Simulation summary

r²SCAN+rVV10 run on 1T-titanium diselenide finished: formation energy = -1.31 eV/atom
LAK run on Al2SnTe (space group No. 122) finished: formation energy = -0.11 eV/atom
r²SCAN+rVV10 run on NbMoS4 (space group No. 164) finished: formation energy = -1.15 eV/atom
r2SCAN run on Ge2OF2 (space group No. 137) (remark: doubtful: it relaxed to a cell whose proportions differ from the given one's by over 8%) finished: formation energy = -1.73 eV/atom
PBEsol run on ordered Zn0.75Hg0.25Se (space group No. 42), Amm2 configuration finished: formation energy = -0.54 eV/atom
HSE06 run on Ti2MnF9 (space group No. 164) finished: formation energy = -3.44 eV/atom
LDA run on MgHg2ZnTe4 (space group No. 160) (remark: doubtful: it includes the strain energy of another functional's geometry) finished: formation energy = -0.31 eV/atom
r2SCAN run on Hf2CoIn (space group No. 123) finished: formation energy = -0.27 eV/atom
r²SCAN+SOC run on AuCdGa2 (space group No. 63) (remark: doubtful: it includes the strain energy of another functional's geometry) finished: formation energy = -0.12 eV/atom
PBEsol run on Y3In3Se2S4 (space group No. 1) finished: formation energy = -1.37 eV/atom
HSE06 run on aluminum arsenate (space group No. 20) finished: formation energy = -2.12 eV/atom; vs expt.: AlAsO4 (P3121): formation enthalpy = -1431.1 kJ/mol (298.15 K)
PBEsol run on Cu3In2Sb (space group No. 123) finished: formation energy = 0.18 eV/atom